Simulation summary

Q: What does RPBE//rev-vdW-DF2 give for the reaction Ir(EtCp)(chd)* → Ir(EtCp)* + chd* on Ir(211) precovered with 7.7 CO per nm² (1.82 nm² cell, chd: 1,3-cyclohexadiene) (remark: the barrier may be far too high, as the path may not begin at the reactant's lowest pose; the saddle has no imaginary mode on a rigid slab)?
A: The E<sub>TS</sub> − E(gas-phase reactant) is 3.70 eV.

Q: What does optB88-vdW//rev-vdW-DF2 give for the decomposition of surface-bound MoOCl<sub>4</sub> to surface-bound MoCl<sub>4</sub> and O on Mo(110) with 5.3 coadsorbed CO per nm² (1.12 nm² cell) (remark: the same calculation in rev-vdW-DF2 missed its lab check on clean surfaces' barriers; the saddle has no imaginary mode on a rigid slab; the layer rearranges into a higher form than its reference, and a lower one may exist; any barrier to entering the layer is left out; further bonds break past the saddle; the top lies below the separated reactants or products)?
A: The E<sub>TS</sub> − E(gas-phase reactant) is -5.23 eV.

Task: estimate the RPBE//rev-vdW-DF2 result for the reaction Rh(acac)3* → Rh(CH3C(O)CHC(CH2)O)(acac)2* + H* on Rh(111) precovered with 15.9 Zn per nm² (1.57 nm² cell, acac: acetylacetonate).
Answer: E<sub>TS</sub> − E(gas-phase reactant) 3.55 eV

Q: What does RPBE//rev-vdW-DF2 give for the reaction (CH3)2NNH2* → CH3N(CH2)NH2* + H* on Ru(0001) precovered with 1.3 cod per nm² (1.59 nm² cell, cod: 1,5-cyclooctadiene) (remark: any barrier to entering the layer is left out)?
A: The E<sub>TS</sub> − E(gas-phase reactant) is 0.69 eV.